BaCuCrTeS2 (P21/m); DFT (PBEsol) (remark: doubtful: the gap is so narrow that the bands may be inverted); electron effective mass: 0.57 m_e
V5Mo2 intermetallic, slab cut parallel to the (100) plane, film thickness ~9 Å, {332}-oriented with respect to the parent cubic axes, Nb in place of the outermost V; HISS; work function: 3.51 eV
Nb2Mo2S3Se5 (Cm), two-dimensional structure, number of layers: 1; r2SCAN+D3(BJ); formation energy: -0.89 eV/atom
Rh5CoAl4 intermetallic, slab cut parallel to the (110) plane, ca. 8 Å thick; DFT (PBEsol); density of states within about 0.2 eV of the Fermi level: 0.699 states/eV per atom; spin polarisation near the Fermi level: -27.86 %; largest spin moment on one atom: 2.085 μB